Calculated properties

Compound; Symmetry; System; Method; Volume [Å³/atom]
ordered Sc0.6In0.4N; C2/m, #12; under uniaxial strain of -0.5% in the [001] direction; PBE; 12